{"formula": "non-crystalline In–Ga–Zn oxide with [In]:[Ga]:[Zn] = 1:2:1", "case": "In atom (bonded to 4 O at 1.98 to 2.14 Å), undefected host, quenched structure no. 2", "xc": "r2SCAN", "remark": "such values missed their lab check, which had only other elements; a learned potential made the glass", "quadrupole coupling C_Q of ¹¹⁵In [MHz]": -345, "field-gradient asymmetry η": 0.50}
{"formula": "non-crystalline In–Ga–Zn oxide with [In]:[Ga]:[Zn] = 2:2:1", "case": "In atom (bonded to 6 O; 3.43 Å from the defect) at interstitial H (charge -1; as H on metal; nearest metals In at 1.8 Å, In at 1.9 Å, Ga at 2.7 Å, Ga at 3.2 Å and In at 3.4 Å)", "xc": "HSE06 on r2SCAN geometries", "remark": "such values missed their lab check, which had only other elements; a learned potential made the glass; usually not the lowest form at this charge", "quadrupole coupling C_Q of ¹¹⁵In [MHz]": -58}
{"formula": "amorphous form of InGaZnO4", "case": "In atom (bonded to 5 O; 3.68 Å from the defect) at interstitial H (charge +1; as a hydroxyl; nearest metals Zn at 2.5 Å, Zn at 2.5 Å, In at 2.6 Å, In at 2.8 Å and In at 3.1 Å)", "xc": "r2SCAN", "remark": "such values missed their lab check, which had only other elements; a learned potential made the glass; includes a lasting rearrangement of the glass; the sign means little, as η is near 1", "quadrupole coupling C_Q of ¹¹⁵In [MHz]": 220, "field-gradient asymmetry η": 0.91}
{"formula": "amorphous In-Ga-Zn oxide (In:Ga:Zn = 3:1:1)", "case": "In atom (bonded to 6 O at 2.12 to 2.36 Å), defect-free, quenched sample 3", "xc": "r2SCAN", "remark": "such values missed their lab check, which had only other elements; a learned potential made the glass", "quadrupole coupling C_Q of ¹¹⁵In [MHz]": -211, "field-gradient asymmetry η": 0.19}
{"formula": "non-crystalline In–Ga–Zn oxide with [In]:[Ga]:[Zn] = 10:1:1", "case": "In atom (bonded to 5 O and 1 H; to 6 O without the defect; 2.01 Å from the defect) at an O vacancy holding one H (charge -1; as H on metal; the missing O was bonded to 3 In; nearest metals In at 2.1 Å, In at 2.2 Å, In at 2.4 Å, Ga at 2.9 Å and In at 3.5 Å)", "xc": "LAK on r2SCAN geometries", "remark": "such values missed their lab check, which had only other elements; a learned potential made the glass; it may ionize in a larger cell; metals trap two of the electrons, and in HSE06 such forms are almost never as stable as charge +1; includes a lasting rearrangement of the glass", "quadrupole coupling C_Q of ¹¹⁵In [MHz]": 63}
{"formula": "amorphous In-Ga-Zn oxide (In:Ga:Zn = 2:1:1)", "case": "In atom (bonded to 5 O; 2.74 Å from the defect) at interstitial H (charge +1; as a hydroxyl; nearest metals In at 2.6 Å, Ga at 2.6 Å, In at 2.7 Å, Ga at 2.8 Å and In at 2.8 Å)", "xc": "LAK on r2SCAN geometries", "remark": "such values missed their lab check, which had only other elements; a learned potential made the glass; the sign means little, as η is near 1", "quadrupole coupling C_Q of ¹¹⁵In [MHz]": -223}
{"formula": "non-crystalline In–Ga–Zn oxide with [In]:[Ga]:[Zn] = 4:2:3", "case": "In atom (bonded to 5 O at 2.10 to 2.30 Å), undefected host, quenched structure no. 6", "xc": "HSE06 on r2SCAN geometries", "remark": "such values missed their lab check, which had only other elements; a learned potential made the glass", "quadrupole coupling C_Q of ¹¹⁵In [MHz]": 226}
{"formula": "amorphous In-Ga mixed oxide with a molar In-to-Ga ratio of 1:1", "case": "In atom (bonded to 6 O at 2.03 to 2.41 Å), undefected host, quenched structure no. 1", "xc": "HSE06 on r2SCAN geometries", "remark": "such values missed their lab check, which had only other elements; a learned potential made the glass", "quadrupole coupling C_Q of ¹¹⁵In [MHz]": -313}
{"formula": "amorphous In-Ga-Zn oxide (In:Ga:Zn = 5:1:6)", "case": "In atom (bonded to 6 O at 2.04 to 2.57 Å), defect-free, quenched sample 4", "xc": "r2SCAN", "remark": "such values missed their lab check, which had only other elements; a learned potential made the glass", "quadrupole coupling C_Q of ¹¹⁵In [MHz]": -367, "field-gradient asymmetry η": 0.44}
{"formula": "non-crystalline In–Ga–Zn oxide with [In]:[Ga]:[Zn] = 1:3:2", "case": "In atom (bonded to 6 O at 2.05 to 2.39 Å), undefected host, quenched structure no. 7", "xc": "r2SCAN with semicore states", "remark": "such values missed their lab check, which had only other elements; a learned potential made the glass", "quadrupole coupling C_Q of ¹¹⁵In [MHz]": 264}
{"formula": "amorphous In-Ga-Zn oxide (In:Ga:Zn = 3:1:2)", "case": "In atom (bonded to 5 O; to 6 O without the defect; 2.47 Å from the defect) at an O vacancy holding one H (charge +1; as H on metal; the missing O was bonded to 3 In and 1 Zn; nearest metals Zn at 2.0 Å, In at 2.2 Å, In at 2.5 Å, In at 2.5 Å and In at 3.6 Å)", "xc": "HSE06 on r2SCAN geometries", "remark": "such values missed their lab check, which had only other elements; a learned potential made the glass", "quadrupole coupling C_Q of ¹¹⁵In [MHz]": -170}
{"formula": "amorphous In-Ga mixed oxide with a molar In-to-Ga ratio of 3:1", "case": "In atom (bonded to 6 O at 2.08 to 2.33 Å), undefected host, quenched structure no. 2", "xc": "HSE06 on r2SCAN geometries", "remark": "such values missed their lab check, which had only other elements; a learned potential made the glass", "quadrupole coupling C_Q of ¹¹⁵In [MHz]": 317}